{"formula": "orthorhombic WHfO₄", "sg": "Cmmm", "xc": "r2SCAN+rVV10", "DOS within ~0.2 eV of EF [states/eV per atom]": 0.739}
{"formula": "orthorhombic ordered RuGe₀.₅Si₀.₅", "sg": "Pmc2₁", "xc": "r2SCAN", "DOS within ~0.2 eV of EF [states/eV per atom]": 0.666}
{"formula": "hexagonal Ru₉Re", "sg": "P6̄m2", "xc": "rSCAN", "DOS within ~0.2 eV of EF [states/eV per atom]": 0.760}
{"formula": "epsilon-SnAg₃", "sg": "Pmmn", "xc": "LAK", "remark": "doubtful: the k-mesh, or the interpolation on it, may be too coarse", "DOS within ~0.2 eV of EF [states/eV per atom]": 0.234}